Simulation summary

Within DFT-r2SCAN, C2N5Ti4V3 [I4/mmm, No. 139] is found to have a mean atomic volume of 9 A^3/atom.